Calculated properties

Calculations on a wurtzite ZnO (0001) slab model (space group P63mc, 6 cation layers, no substrate) (2×2 lateral cell of 36 Å², positive face decorated with NH$_{2}$⁻ and negative face with H⁺, 3 per face per cell) with r2SCAN+rVV10 (remark: not checked against measurements; the relaxation didn't fully converge) yield a change from the bulk in the spacing between cation layers 1 and 2 (counted from the polarization's positive face) of 3.9 %, a change from the bulk in the spacing between cation layers 2 and 3 (counted from the polarization's positive face) of 1.5 %, a change from the bulk in the spacing between cation layers 3 and 4 (counted from the polarization's positive face) of 1.4 %, a change from the bulk in the spacing between cation layers 4 and 5 (counted from the polarization's positive face) of 1.4 % and a change from the bulk in the spacing between cation layers 5 and 6 (counted from the polarization's positive face) of 1.7 %.
With PBEsol ΔSCF on r2SCAN+rVV10 geometries, we obtain for a surface Hf atom (bonded to 4 F and 4 O; 2.3 Å below the adsorbate-free surface's top heavy atom) beside intact adsorbed H2O2 on fluorinated monoclinic HfO2(-111), with 18.3 F per nm² (coverage 0.76 per nm²) (remark: its lab check passed, but had no case like this; the surface is metastable, as it has a lower form; a bond of the surface opens; less sure for a transition metal in a compound) a core-level Hf 4f7/2 binding-energy shift (relative to the substrate's own line) of 1.05 eV.
With PBE0-D4//rev-vdW-DF2, we obtain for solid Fe2(C3H6Se2)(CO)6 (C3H6Se2 has SMILES [Se-]CCC[Se-]) (molecular crystal, space group P21, 2 formula units per primitive cell, an ordered model of a disordered crystal) (remark: the same calculation in rev-vdW-DF2 missed its lab check on differences between like compounds; melting and decomposition are ignored; this method overstates metal-organics' vapor pressures, on average over tenfold) a log10 of the vapor pressure in Pa (25 °C) of -0.1, a log10 of the vapor pressure in Pa (75 °C) of 2.4, a log10 of the vapor pressure in Pa (125 °C) of 4.2 and a sublimation temperature at a vapor pressure of 1 Torr of 343 K.
Calculations on gaseous Si(NH3) (name: amminesilicon) with binary-encounter-Bethe (BEB) theory on G0W0 levels//ωB97X-D3(BJ) (remark: not checked against measurements) yield an electron-impact ionization rate coefficient (Maxwellian electrons, kT = 2 eV) of 2.2e-15 m³/s, an electron-impact ionization rate coefficient (Maxwellian electrons, kT = 3 eV) of 9.1e-15 m³/s, an electron-impact ionization rate coefficient (Maxwellian electrons, kT = 5 eV) of 3.2e-14 m³/s and an electron-impact ionization rate coefficient (Maxwellian electrons, kT = 10 eV) of 9.9e-14 m³/s.
With HSE06 on r2SCAN+rVV10 geometries, we obtain for orthorhombic Pca2_1 Hf$_{0.5}$Zr$_{0.5}$O$_{2}$ with Al and Gd on 3.12% and 3.12% of the cation sites and compensating V_O on 1.56% of the O sites (zero stress, one Hf$_{15}$Zr$_{15}$AlGdO$_{63}$ SQS supercell, best unconstrained minimum-energy path found for switching 32 f.u.) (remark: 4f levels left out) a calculated band gap (at the transition state) of 5.8 eV.
With HSE06//r2SCAN+rVV10, we obtain for the reaction OH(surface) + 1/2 F2(g) → F(surface) + 1/2 O2(g) + 1/2 H2(g) on hydroxylated monoclinic ZrO$_{2}$(001), with 7.5 bridging OH per nm², after replacing 7.5 OH per nm² by F (A = 1.07 nm² per surface cell) (remark: not checked against measurements) a mean reaction energy (from zero up to this coverage) of -0.73 eV.
With HSE06, we obtain for chlorine interstitial close to the SiO$_{2}$/Si$_{3}$N$_{4}$ interface (amorphous SiO$_{2}$ layer, 2.5 Å away from interface 2, bonded to 1 nitrogen when the charge is +1 and to 1 silicon when it is -1, Fermi level at the top of the valence band of amorphous Si$_{3}$N$_{4}$, with respect to Cl$_{2}$ molecules) (remark: one site in one model; not checked against measurements) a formation energy (charge 0) of 2.21 eV and a formation energy (charge -1) of 3.42 eV.
With LC-ωPBE-D3(BJ)/SMD//B3LYP-D4, we obtain for the aqueous cleavage of the Si-Si bond of SiH2F-SiH3 (a cluster model of silicon) by HF with H3O⁺ (3 further explicit waters, etchant at 1 mol/L, its parts already together, associative path) (remark: this method missed its lab check; in ωB97M-V/SMD it lies below a neighboring minimum, so is no barrier from that side) a Gibbs energy of the first transition state relative to the separated reactants (Si-F forms and H transfer, 25 °C) of 43.0 kJ/mol.